Crystal	Symmetry	Case	Theory	Remark	Result
gaseous Se(SH)2	-	name: bis(sulfanyl)selenium	G0W0@ωB97X-D3(BJ)//ωB97X-D3(BJ)	-	IE of occupied level 1, numbered from the top with degenerate levels merged 9.4 eV; IE of occupied level 2, numbered from the top with degenerate levels merged 9.8 eV; IE of occupied level 3, numbered from the top with degenerate levels merged 10.1 eV; IE of occupied level 4, numbered from the top with degenerate levels merged 12.4 eV; IE of occupied level 5, numbered from the top with degenerate levels merged 12.9 eV; IE of occupied level 6, numbered from the top with degenerate levels merged 14.1 eV
a free-standing (100) film of 8 cation layers cut from tetragonal (P42/nmc) Hf0.5Zr0.5O2	-	indexed on a 3.6 × 3.6 × 5.2 Å cell, Hf and Zr in alternate planes, with 3 HF taken up on each face per 37 Å² cell	r2SCAN+rVV10	not checked against measurements; it may have no barrier to the lower form; sensitive to the arrangement of H; only metastable	average Bader charge per cation in cation layer 1 from the higher-E_vac surface 2.70 e; average Bader charge per cation in cation layer 2 from the higher-E_vac surface 2.70 e; average Bader charge per cation in cation layer 3 from the higher-E_vac surface 2.68 e; average Bader charge per cation in cation layer 4 from the higher-E_vac surface 2.68 e; average Bader charge per cation in cation layer 5 from the higher-E_vac surface 2.68 e; average Bader charge per cation in cation layer 6 from the higher-E_vac surface 2.67 e
MgF2 (110) surface	-	ligand transfer F* + SiCl3(CH3) → Cl* + SiFCl2(CH3), which hands Cl to a top Mg atom (originally bonded to 5 F), surface unit cell of 1.58 nm²	r2SCAN+rVV10	this method missed its lab check on barriers; a more strongly bound state lies off this path	overall activation energy with desorption included, taken as the largest climb from any state to a later one 0.84 eV
polar orthorhombic (Pca21) ZrO2 with Sr on 3.12% of the cation sites and W on 3.12% of the cation sites	-	stress-free, one quasi-random Zr30SrWO64 cell, uniform polarization reversal through the tetragonal structure	r2SCAN+rVV10	-	volume per cation at the transition state 34.36 Å^3; calculated E_gap (at the transition state) 3.17 eV
the reactant complex of the gas-phase protolysis MoOCl3 + HN(CH3)2 → MoO(N(CH3)2)Cl2 + HCl	-	doublet	r2SCAN-D4//ωB97X-D3(BJ)	not checked against measurements	enthalpy relative to the separated reactants at 298 K -143.0 kJ mol⁻¹
amorphous gallium zinc oxide with an atomic Ga:Zn ratio of 2:1	-	Ga atom (bonded to 4 O; 3.23 Å from the defect) at an O vacancy holding one H (charge +1; as H on metal; the missing O was bonded to 3 Ga; nearest metals Ga at 1.6 Å, Ga at 2.7 Å, Ga at 3.2 Å, Ga at 3.4 Å and Zn at 3.4 Å)	LAK on r2SCAN geometries	such values missed their lab check; a learned potential made the glass	⁷¹Ga quadrupole coupling constant (C_Q) -30.7 MHz
adsorbed Mn monomer on compressively strained Ti(0001) (3%, biaxial)	-	-	PBEsol	probably depends on the cell's size; functionals disagree on its spin; the clean slab's structure differs between functionals	shortest distance to an Ti atom at the transition state of the lowest-barrier hop 2.40 Å; perpendicular height at the transition state for the most favourable hop, referenced to the clean surface's highest atom 1.53 Å; absolute Hirshfeld spin moment of the adatom at the saddle point of the easiest hop 3.79 μB
gaseous SiH2(NHMe2)	-	name: (dimethylamine)dihydridosilicon	binary-encounter-Bethe (BEB) theory on G0W0 levels//ωB97X-D3(BJ)	not checked against measurements	electron energy at the peak of the ionisation cross section 63 eV
a-InGaZnO (In:Ga:Zn = 1:1:2)	-	O atom (neighbours Ga at 1.82 Å (which has 4 O), Ga at 1.86 Å (3 O), Zn at 1.97 Å (4 O); 3.42 Å from the defect) at an O vacancy with one H 2.2 Å away (charge 0; as H on metal; the missing O was bonded to 2 Ga and 1 Zn; the metals nearest to the vacant site are Ga at 1.9 Å, Zn at 2.5 Å, Ga at 2.7 Å, Zn at 3.1 Å and Zn at 3.2 Å)	r2SCAN	a learned potential made the glass; this form is never the stable one in HSE06	s-projected atomic spin population (PAW sphere) 0.008 electrons; p-orbital spin population in the atom's PAW sphere 0.061 electrons
amorphous indium zinc oxide with an atomic In:Zn ratio of 1:3	-	Zn atom (neighbours O at 1.92, 1.97 and 2.27 Å; H at 1.59 Å; nearest metal Zn at 2.56 Å; 1.59 Å from the defect) at interstitial H (charge -1; as H on metal; nearest metals Zn at 1.6 Å, Zn at 1.7 Å, In at 3.0 Å, Zn at 3.0 Å and In at 3.1 Å)	HSE06 ΔSCF on r2SCAN geometries	not checked against measurements; a learned potential made the glass; the structure isn't a minimum in HSE06; usually not the lowest form at this charge; without the cell's charged background, about 0.2 eV higher per unit of positive charge	Zn 2p core-level binding energy shift relative to the Zn average in the defect-free film 0.30 eV
out-diffusion of nitrogen at the stepped (10-15) surface of ruthenium	-	absorbed N (up to 2.15 Å deep) to adsorbed, each in its lowest-energy site, 1.0 atoms/nm²	r2SCAN+rVV10 on rescaled rev-vdW-DF2 geometries	the same calculation in rev-vdW-DF2 missed its lab check	overall activation energy (no ZPE) 0.02 eV
attack of H3PO4(aq) that breaks the Si–N bond of SiF3-NHSiH3 (a cluster representing silicon nitride)	-	6 additional explicit water molecules, 1 M etchant, associative mechanism	ωB97M-V/SMD//B3LYP-D4	this method missed its lab check	ΔG(INT3, adduct) vs. separated reactants at 25 °C -34.2 kJ mol⁻¹; Gibbs free energy of the fourth transition state (H transfer) relative to the separated reactants at 25 °C -23.3 kJ mol⁻¹; G(INT4, adduct) − G(separated reactants) at 25 °C -29.9 kJ mol⁻¹; G(TS5, Si–N cleavage) − G(separated reactants) at 25 °C 9.8 kJ mol⁻¹; G_rel of the product complex (25 °C, reference: infinitely separated reactants) -44.7 kJ mol⁻¹
vitreous Hf2Si2O5N2	-	reaction Si-O + NH3 → Si-NH2 + H-O of one molecule with one Si-O bond, activated complex at one representative 1.59 Å bond, target Si linked to 4 O, leaving-group O linked to 1 Si and 1 Hf at 129° to that bond	r2SCAN+rVV10	a learned potential made the glass; the highest of 2 saddles; a higher saddle may lie on the way	Bader charge on the attacked Si atom 3.23 e; q_Bader(leaving O) -1.41 e; net atomic charge of the molecule's N from Bader analysis -1.50 e; net atomic charge of the transferred H from Bader analysis 0.57 e
hydroxylated α-cristobalite SiO2(101) (single silanols, 4.9 OH/nm²)	-	reaction B-O-H* + GaMe3 → B-O-GaMe2* + CH4 (next cycle's ligand exchange; following O-H* + BCl3 → O-BCl2* + HCl and then O-BCl2* + H2O → O-BCl(OH)* + HCl and then O-BCl(OH)* + H2O → O-B(OH)2* + HCl; the grafted B is bonded to one O of the surface), 1.63 nm² surface cell	transition-state theory on RPBE//r2SCAN+rVV10	r2SCAN+rVV10 missed its lab check on barriers	lg(r/s⁻¹) per vacant site for reaction from the gas phase at 100 °C and 1 Torr -10.4; lg(r/s⁻¹) per vacant site for reaction from the gas phase at 200 °C and 1 Torr -8.2; lg(r/s⁻¹) per vacant site for reaction from the gas phase at 300 °C and 1 Torr -6.8; lg(r/s⁻¹) per vacant site for reaction from the gas phase at 400 °C and 1 Torr -5.7
N DB with two Si back bonds near the Si3N4/GaN interfaces on the polar faces	-	GaN(0001)/a-Si3N4, Ga face, interface 1, distance 2.7 Å into a-Si3N4	r2SCAN	one site in one model; the glass itself may hold the carrier; the carrier is trapped on other atoms nearby; the same calculation in HSE06 missed its lab check	Fermi level position above the GaN VBM where the stable charge state changes between 0 and -1 0.75 eV
CdTe (F-43m) with Cu replacing 6.25% of the Cd atoms (9.0×10²⁰ cm⁻³)	-	r2SCAN+rVV10 cell dimensions of the dopant-free crystal, periodic dopants in the neutral charge state, local point group -43m	r2SCAN	not checked against measurements	interatomic distance from Cu averaged over its first nearest neighbors (1NN) 2.598 Å; shift of Cu away from its nominal lattice site 0.00 Å; ⟨d_NN⟩ of the replaced atom in the pure host 2.822 Å
gaseous Cr(CO)4(N2)	-	name: tetracarbonyl(dinitrogen)chromium	ωB97M-V//ωB97X-D3(BJ)	not checked against measurements	AEA 1.64 eV; vertical detachment energy (VDE) of the anion 1.92 eV
baddeleyite (ZrO2)	-	carbon substitutional on oxygen adjacent to a titanium substitutional on zirconium, charge -1, spin 1/2, on the O site with 4 Zr at a mean 2.21 Å, about C1 symmetry, nucleus: O with 3 Zr at 2.12 to 2.21 Å and 1 Ti at 2.32 Å, 2.57 Å from the atom with the most spin	HSE06	this charge is never the stable one	¹⁷O principal hyperfine coupling constant (smallest in magnitude) -13.3 MHz; ¹⁷O A-tensor eigenvalue of intermediate magnitude -13.8 MHz; ¹⁷O principal hyperfine coupling constant (largest in magnitude) -42.1 MHz; core-polarization contribution to the ¹⁷O isotropic hyperfine coupling constant 7.53 MHz
amorphous gallium zinc oxide with an atomic Ga:Zn ratio of 1:5	-	Ga atom (neighbours O at 1.85, 1.86 and 1.88 Å; nearest metal Zn at 2.89 Å; 1.75 Å from the defect) with the most spin in its sphere at an O vacancy with one H 2.4 Å away (charge 0; as H on metal; the missing O was bonded to 1 Ga and 3 Zn; the metals nearest to the vacant site are Ga at 1.7 Å, Zn at 2.1 Å, Zn at 2.1 Å, Zn at 2.5 Å and Ga at 3.2 Å)	LAK on r2SCAN geometries	not checked against measurements; a learned potential made the glass; the isotropic part lacks core polarization; this form is never the stable one in HSE06	⁶⁹Ga Fermi-contact hyperfine constant 2250 MHz; principal value of A(⁶⁹Ga) with the smallest magnitude 2172 MHz; ⁶⁹Ga hyperfine coupling A_yy (intermediate-magnitude principal value) 2173 MHz; ⁶⁹Ga hyperfine principal value (largest in magnitude) 2405 MHz
single Os atom adsorbed on the bare Ta-terminated θ-TaN(0001) surface	-	-	rev-vdW-DF2	the same calculation in r2SCAN+rVV10 missed its lab check on barriers	lowest-barrier direction's hop activation energy 0.512 eV
bare TiN (100) substrate	-	surface Ti atom (bonded to H and 5 N; 0.1 Å below the adsorbate-free surface's top heavy atom; one of 3 alike) beside the adsorbed product of the step SiH3* → SiH2* + H* (earlier: SiH3(NiPr2) dissociates at its bond to NiPr2), surface concentration Γ = 0.86 nm⁻²	r2SCAN+rVV10	the product may have lower forms	Ti-H bond distance 2.03 Å; length of the shortest titanium–nitrogen bond 2.04 Å; Ti-N bond length (max) 2.19 Å
4H-SiC	-	silicon-on-carbon antisite defect adjacent to an interstitial hydrogen atom, C k-site, spin moment 1 μB at q = 0, 0 μB at q = -1, not the ground-state structure at q = 0 but a metastable one	HISS	one charge is never the lowest (negative U); such barriers missed their lab check, and real ones can be far lower	classical electron capture barrier at charge 0 from the configuration coordinate diagram 1.32 eV; non-radiative electron-capture barrier by Marcus theory, starting from charge state 0 1.55 eV; Marcus barrier for hole capture in charge state -1 1.16 eV
tetragonal Ta	P4_2/mnm	interstitial boron atom, most favorable site, B 7-fold coordinated to Ta, μ_B referenced to B2H6 consumed and H2 formed	PBEsol on rescaled r2SCAN geometries	the same calculation in r2SCAN missed its lab check on heats of solution	solution energy without ZPE correction -0.31 eV; energy of dissolution (r2SCAN ZPVE included) -0.63 eV
tetragonal SnZn2O4	P4_122	selenium substitutional on oxygen, Wyckoff site 8d, coordinated by 3 Zn and 1 Sn at an average distance of 2.04 Å	DD-RSH-CAM	-	minimum Se–O interatomic distance in charge state +4 1.77 Å; displacement of Se from the lattice site in charge state +4 1.72 Å; minimum Se–O interatomic distance in charge state +2 1.85 Å; displacement of Se from the lattice site in charge state +2 0.66 Å; minimum Se–Zn interatomic distance in charge state 0 2.34 Å; displacement of Se from the lattice site in charge state 0 0.35 Å
gaseous CuH(vtms)	-	name: hydrido(vinyltrimethylsilane)copper	binary-encounter-Bethe (BEB) theory on G0W0 levels//ωB97X-D3(BJ)	not checked against measurements	total ionisation cross section σ_ion for 10 eV electrons 0.256 Å²; total ionisation cross section σ_ion for 12 eV electrons 0.978 Å²; total ionisation cross section σ_ion for 15 eV electrons 2.88 Å²; total ionisation cross section σ_ion for 20 eV electrons 7.50 Å²; total ionisation cross section σ_ion for 30 eV electrons 14.3 Å²; total ionisation cross section σ_ion for 50 eV electrons 20.0 Å²
a shorted capacitor of polar (Pca21) Hf0.5Zr0.5O2 (001) between Ta-ended TaN(111) electrodes	-	8 cation planes thick, ordered alloy, rock-salt TaN strained to fit the film, abrupt single-domain model, polarization counted from cubic fluorite, with 1 O added for each outermost cation at its top interface, polarized away from the top interface, at the interface that the polarization points away from	r2SCAN+rVV10	not checked against measurements	areal density of Zr(film)–Ta(electrode) contacts 11.4 per nm²; shortest Zr(film)–Ta(electrode) distance 3.07 Å; avg. contact length, film Zr to electrode Ta 3.58 Å
β-Si3N4(0001) terminated with 6.0 NH2 and 6.0 NH groups per nm²	-	reaction N-H* + Co(iPr-amd)2 → N-Co(iPr-amd)* + HiPr-amd (first ligand exchange; iPr-amd = N,N'-diisopropylacetamidinato), surface cell area 1.50 nm²	rev-vdW-DF2//r2SCAN+rVV10	r2SCAN+rVV10 missed its lab check on barriers; a higher saddle may lie on the way	E_a from the adsorbed state 0.74 eV; E_a,rev (from adsorbed products) 0.14 eV; overall reaction barrier, maximum energy rise from any state to a subsequent state, including product desorption 1.43 eV
bilayer of MoSiGeN4 (N-Si-N-Mo-N-Ge-N from the bottom) on MoSi2N4 with its upper layer shifted 1/6 of the cell's long diagonal from AbBcBbA AcCbCcA stacking	-	sites lettered from the bottom, anions in capitals, strained to a common lattice, AbBcBbA BaAcAaB is at 1/3	r2SCAN+rVV10	not checked against measurements	relative stacking energy, referenced to AbBcBbA BaAcAaB 56.05 meV per unit cell; interlayer distance between facing atomic planes 3.223 Å; potential step ΔV (upper minus lower vacuum) -581.2 mV
reaction CH3OH* → CH3* + OH* on Ir(211) precovered with 1.6 hfac per nm²	-	1.82 nm² cell, hfac: hexafluoroacetylacetonate	r2SCAN+rVV10//rev-vdW-DF2	the same calculation in rev-vdW-DF2 missed its lab check on clean surfaces' barriers; the clean surface's cell may differ in width	change in apparent activation energy relative to the clean surface, both measured from the gas phase -0.50 eV
amorphous In-Ga oxide (In:Ga = 1:2)	-	O atom (bonded to 3 Ga at 1.83 to 2.04 Å), defect-free, quenched sample 8	HSE06 on r2SCAN geometries	such values missed their lab check; a learned potential made the glass	electric quadrupole coupling constant C_Q of the O-17 nucleus 5.04 MHz
MFM capacitor at 0 V (ferroelectric: tetragonal P4mm PbZr0.5Ti0.5O3 (001), both electrodes: Ir (001))	-	16 cation planes thick, ending in (Zr,Ti)O2 below and PbO above, ordered alloy, fcc Ir strained to fit the film, abrupt single-domain model, at the bottom electrode	LDA on r2SCAN+rVV10 geometries	the same calculation in r2SCAN+rVV10 missed its lab check; a band edge is near the Fermi level in r2SCAN+rVV10, so carriers may spill into the film; includes any change in the interface's bonding	Φ_n(P away from electrode) − Φ_n(P toward electrode) 0.87 eV
amorphous indium zinc oxide with an atomic In:Zn ratio of 1:5	-	O atom (bonded to 1 In and 3 Zn; 3.59 Å from the defect) at an O vacancy holding one H (charge +1; as H on metal; the missing O was bonded to 4 Zn; nearest metals Zn at 1.9 Å, Zn at 2.0 Å, Zn at 2.1 Å, Zn at 3.1 Å and Zn at 3.1 Å)	r2SCAN	not checked against measurements; a learned potential made the glass; without the cell's charged background, about 0.2 eV higher per unit of positive charge; with the core hole its sign may differ	initial-state O 1s core-level binding energy shift relative to the O average in the defect-free film -0.27 eV; initial-state chemical shift of the O 1s XPS binding energy from the same atom's defect-free value -0.16 eV